Computed values

Compound; Space group; Method; Remark; Result
hexagonal Au5Ba; P6/mmm; phonons alone in r²SCAN, at 300 K; -; 300 K mean free path of conduction electrons 5.3 nm
tetragonal InK2NbS4; I-42m; r²SCAN+rVV10; -; cell volume per atom 27.4 Å³ per atom
SrPtP; P63/mmc; DFT-r2SCAN; -; RMS Fermi velocity v_F,rms 6.61 10⁵ m/s
monoclinic ClNbO2; P21/m; DFT-r2SCAN; -; electronic dielectric constant 3.93
orthorhombic CdNaP; Pnma; DFT-HSE06; -; "calculated E_g (direct) 0.86 eV; mass density 4.39 g/cm³; formation energy with respect to competing phases -88 meV atom⁻¹"
hexagonal BBaH5; P63mc; DFT-r2SCAN; -; ΔH_f -0.52 eV per atom
monoclinic AlNaO7V2; P21/c; DFT-r2SCAN; -; "mass density 2.92 g/cm³; formation energy with respect to competing phases 44 meV atom⁻¹; cohesive energy 5.73 eV per atom"
cubic Cl2CsTl; Fm-3m; r²SCAN+rVV10; without LO-TO splitting; ω_max(Γ) 137 cm^-1